* cuprite Cu$_2$O, Na$_{\mathrm{Cu}}$–Na$_{\mathrm{Cu}}$, charge 0, atom: Na with 4 O at 2.19 to 2.44 Å, part of the defect: PBEsol ΔSCF on r²SCAN geometries (remark: such values missed their lab check, which had only other elements) Na 1s XPS chemical shift vs. Na on the Cu site (q = 0) -0.11 eV